Simulation summary

YF3 (space group No. 176), calcium-for-yttrium substitution (CaY)
functional: r²SCAN with HSE06 band edges
remark: further charges may be stable
zero-phonon line (ZPL) for electron capture at q = 0: 7.90 eV
Franck–Condon shift for electron capture at charge 0: 2.91 eV
mean phonon energy ħω for electron capture at q = 0: 48 meV
lower-bound estimate of the Huang–Rhys parameter S for electron trapping in charge state 0: 60.3
classical energy barrier to non-radiative electron capture by the defect in charge state 0: 2.13 eV
PL peak position for radiative electron capture by the 0 charge state: 4.99 eV

(10-10) La5Si3O13 surface (space group No. 176), top layer a half-occupied layer of O, then La
functional: r²SCAN
specific surface energy: 0.57 J m⁻²

(100) Hf3Si2 surface (space group No. 127), top layer a half-occupied layer of Hf, then Si
functional: r²SCAN
direction-averaged surface stress (tensile positive): 1.7 N/m

Cu2O (space group Pn-3m), Mg on Cu's site next to N on O's site
functional: HSE
remark: Mg_Cu–N_O(+1) has rearranged away from the named sites; shallow levels aren't counted
highest stable charge state: 1 e

(111) CoPt7 surface (space group No. 225), top layer 4 Pt, then CoPt3
functional: r²SCAN
work function: 5.59 eV

Pb4ZrTi3O12 (space group I4mm), N on O's site, site 8d at 0.25 0 0.82, in the growth that favours it most
functional: r²SCAN with HSE06 band edges
defect formation energy at mid-gap: 2.52 eV

(111) cubic perovskite BaMoO3 surface (space group No. 221), top layer a half-occupied layer of Mo, then BaO3
functional: r²SCAN
site-projected magnetic moment of the outermost Mo atoms: 1.26 μ_B

Sr2Ru0.267Rh0.733O4 (space group No. 139), random alloy
functional: r²SCAN
ΔE_f: -2.27 eV atom⁻¹

melilite-type Sr2ZnSi2O7, silicon antisite on the zinc site (SiZn), at the defect's most favorable μ limit
functional: r²SCAN with HSE06 band edges
remark: further charges may be stable
charge-state +2 formation energy (E_F at the VB maximum): -5.82 eV
charge-state +1 formation energy (E_F at the VB maximum): -0.88 eV
charge-state 0 formation energy (E_F at the VB maximum): 3.46 eV

bixbyite In2O3, magnesium–nitrogen complex (MgIn–NO)
functional: HSE
remark: the host may rearrange around Mg_In–N_O(+4)
metastable (3+/4+) level relative to the valence band maximum: 1.01 eV
metastable (3+/4+) level's depth below the conduction band minimum: 1.59 eV

BiMgVO5 (space group P21/c), O vacancy, site 4e at 0.24 0.03 0.98, in the growth that favours it most
functional: r²SCAN with HSE06 band edges
remark: further charges may be stable
defect formation energy at mid-gap: 1.01 eV

delafossite CuGaO2 (space group R-3m), F on O's site, in the growth that favours it most
functional: r²SCAN with HSE06 band edges
charge-state +1 formation energy (E_F at the VB maximum): 0.27 eV
charge-state 0 formation energy (E_F at the VB maximum): 2.65 eV
charge-state -1 formation energy (E_F at the VB maximum): 5.66 eV

(001) MnFeAl2 surface (space group No. 139), top layer a half-occupied layer of Al, then MnFe
functional: r²SCAN
direction-averaged surface stress (tensile positive): 1.0 N/m

SrPt4P6 (space group No. 15), neutral missing strontium atom (VSr), strontium-rich environment
functional: r²SCAN
ΔE_f: 3.83 eV

SrBi5O9 (space group No. 1)
functional: r²SCAN+rVV10
single-layer thickness (outermost atoms, center to center): 6.69 angstrom
interlayer distance in the bulk crystal: 9.33 angstrom
min. interlayer contact length: 3.15 angstrom

(100) PrCrB4 surface (space group No. 55), top layer B, then B and PrCrB
functional: r²SCAN
surface relaxation Δz of the outer B atoms (relative to the slab center, outward positive): -0.41 angstrom

Pd0.5Ni0.5Te2 (space group No. 164), random alloy
functional: r²SCAN+rVV10
atomic volume: 23.6 Å³ per atom

ordered Mg0.25Zn0.75Se (space group No. 215), nitrogen-for-selenium substitution (NSe)
functional: HSE
remark: further charges may be stable
(+/3+) level relative to the valence band maximum: 0.05 eV
(+/3+) level's depth below the conduction band minimum: 2.58 eV
(-/+) level relative to the valence band maximum: 0.19 eV
(-/+) level's depth below the conduction band minimum: 2.44 eV

La2Mn2O3Se2 (space group I4/mmm), (101) surface, ending in half a plane of MnO over La, from the bulk band edges
functional: r²SCAN
CBM depth below vacuum: 1.81 eV

Ti3P-type Nb3Si (space group P42/n), dilute B solute on Si's site
functional: r²SCAN
remark: with a chemical potential of -1.97 eV for the replaced atom
dissolution energy from the elemental solute: -1.17 eV

Sr2YAlTe5 (space group No. 36), lithium-for-strontium substitution (LiSr), 4a site (0, 0.12, 0.36), most favorable growth conditions for the defect
functional: r²SCAN+rVV10 with HSE06 band edges
charge-state +1 formation energy (E_F at the VB maximum): 1.12 eV
charge-state 0 formation energy (E_F at the VB maximum): 1.27 eV
charge-state -1 formation energy (E_F at the VB maximum): 1.43 eV

anti-CdI2-type Ti2O (space group No. 164), dilute Si solute
functional: r²SCAN
remark: it replaces Ti
E_sol at the solubility limit: 2.72 eV
volume change of the host lattice: 1.4 Å³ per solute atom

monoclinic Ga2O3, aluminum–iron complex (AlGa–FeGa)
functional: r²SCAN
(0/+) level relative to the valence band maximum: 0.56 eV
(-/0) level relative to the valence band maximum: 3.18 eV

BaBi2Se4 (space group Cmcm), (130) surface, ending in BaSe over 2 Se, from the bulk band edges
functional: r²SCAN+rVV10
ionization energy: 4.76 eV

Ba2VF6 (space group P21/c)
functional: r²SCAN+U
total magnetic moment per atom: 0.33 μ_B/atom

Zr8C3N2 (space group C2/m), (001) surface, ending in 4 Zr over C2N2
functional: r²SCAN
work function: 4.53 eV

InSbS3 (space group Pnma), interstitial In, in the growth that favours it most
functional: r²SCAN+rVV10 with HSE06 band edges
remark: further charges may be stable
charge-state +3 formation energy (E_F at the VB maximum): -2.26 eV
charge-state +2 formation energy (E_F at the VB maximum): -0.76 eV
charge-state +1 formation energy (E_F at the VB maximum): 0.51 eV

monoclinic HfO2, strontium–titanium complex (SrHf–TiHf)
functional: HSE
(3-/2-) level relative to the valence band maximum: 4.42 eV
(3-/2-) level's depth below the conduction band minimum: 1.26 eV

(10-10) Sc3Ni2RhSn3 surface (space group No. 189), top layer a half-occupied layer of ScRhSn, then Sn
functional: r²SCAN
surface relaxation Δz of the outer Sc atoms (relative to the slab center, outward positive): -0.40 angstrom
surface relaxation Δz of the outer Sn atoms (relative to the slab center, outward positive): 0.30 angstrom
surface relaxation Δz of the outer Rh atoms (relative to the slab center, outward positive): -0.20 angstrom

(110) FeAl6 surface (space group No. 63), top layer Al, then 2 Al
functional: r²SCAN
work function: 4.27 eV

Cd4ZnTe5 (space group R3m), (11-20) surface, ending in Cd4ZnTe5 over Cd4ZnTe5
functional: r²SCAN+rVV10
surface relaxation Δz of the outer Zn atoms (relative to the slab center, outward positive): -0.84 angstrom

(101) Mn(OH)Cl surface (space group No. 62), top layer Cl, then Cl and H
functional: r²SCAN+U+rVV10
surface relaxation Δz of the outer Cl atoms (relative to the slab center, outward positive): -0.18 angstrom